Computed values

crystal  symmetry  case  method  remark  ΔE relative to the P-6m2 ordered structure (32% unlike pairs) [meV/atom]
Hf2Zr2C2SeS  P3m1, No. 156  P3m1 atomic arrangement with 5% mixed pairs  rSCAN  doubtful: it includes the strain energy of another functional's geometry  3.537